Computed values

[r2SCAN] amorphous InGaZnO₄ quenched at 3 K/ps, O atom (bonded to 1 In and 3 Zn; 3.58 Å from the defect) at an O vacancy holding two H (charge +2; as one H on metal and a hydroxyl; the missing O was bonded to 1 In, 1 Ga and 2 Zn; nearest metals Ga at 1.9 Å, Zn at 2.1 Å, Zn at 2.5 Å, In at 2.6 Å and Ga at 3.5 Å) (remark: not checked against measurements; a learned potential made the glass; includes a lasting rearrangement of the glass; without the cell's charged background, about 0.2 eV higher per unit of positive charge; with the core hole its sign may differ): O 1s XPS binding energy shift (initial-state approximation) referenced to the mean of all O sites in the defect-free film = 0.38 eV, O 1s binding energy shift in the initial-state approximation, relative to the same atom without the defect = 0.84 eV